DFT results

formula & symmetry & system & theory & remark & result \\
\hline
Ba2Mg4Sn3Sb & P-4m2 & neutral Ar interstitial, 30-atom cell & r²SCAN & - & greatest distance moved by any host atom 0.929 angstrom \\
NbSi & P213 & (001) surface, 10.0 Å film & vdW-DF-cx & - & mean density of states in a window of roughly ±0.2 eV centred on EF 0.582 states/eV per atom \\
TiNb2WAl12 & Cmm2 & neutral C interstitial, 48-atom cell, from the pure elements & HSE & doubtful: it includes the strain energy of another functional's geometry & formation energy E_f 1.52 eV \\
cubic PdAu7 & Fm-3m & Ag dopant on an Au site (next to 12 Au), 14.3% Ag-doped & r2SCAN+rVV10+SOC & - & mean density of states in a window of roughly ±0.4 eV centred on EF 0.305 states/eV per atom \\
orthorhombic Nb5Ru6Pd & Immm & - & GGA-PBEsol & - & mean atomic volume 15.3 A^3/atom \\
Rh8In & I4/mmm & - & GGA-PBEsol & - & mean atomic volume 14.1 A^3/atom \\
tetragonal Be12W & I4/mmm & - & DFT-LDA & - & mean density of states in a window of roughly ±0.4 eV centred on EF 0.150 states/eV per atom \\
orthorhombic ordered CdS0.25Se0.75 & Pmn2_1 & - & HSE & - & calculated widest DOS gap near the Fermi level EF 1.687 eV; calculated E_LUMO − E_HOMO 1.687 eV \\
rhombohedral Hf2V3Pt & R-3m & neutral Pt vacancy, 24-site supercell & HSE & - & mean density of states in a window of roughly ±0.4 eV centred on EF 0.702 states/eV per atom \\
hexagonal PdAg & P-6m2 & (11-20) facet, film 5.6 angstroms in thickness & PET-MAD-S 1.6 (machine-learned potential) & - & surface energy per unit area 1.45 J/m^2 \\
Ca2Rh & I4/mcm & (101) surface, 11.5 Å film & HSE & - & calculated band gap Eg 0.00 eV \\
tetragonal TaPd8 & I4/mmm & - & GGA-PBEsol & - & mean atomic volume 14.7 A^3/atom \\
monoclinic ZrTi3Co2Ge2 & Pm & - & r²SCAN & - & volumetric mass density 6.668 g cm⁻³; average nearest-neighbor distance 2.485 angstrom; lattice constant a 5.157 angstrom; lattice parameter b 3.706 angstrom; length of lattice vector c 6.491 angstrom; conventional unit cell angle β 91.42 ° \\
trigonal ZrIrAs & P31m & Ge dopant on an As site (next to 3 Ir and 6 Zr), on 1 of 9 sublattice sites & MS-B86bl & doubtful: the average over energy may be far from the value at the Fermi level itself, and can even change the other way & mean density of states in a window of roughly ±0.4 eV centred on EF 0.588 states/eV per atom \\
In5PAs4 & Imm2 & (100) surface, 6.4 Å film & HSE & - & surface energy per unit area 0.60 J/m^2 \\
tetragonal Ti4O5 & I4/m & Cd dopant on a Ti site, on 1 of 16 sublattice sites & r2SCAN+SOC & - & mean density of states in a window of roughly ±0.4 eV centred on EF 0.389 states/eV per atom \\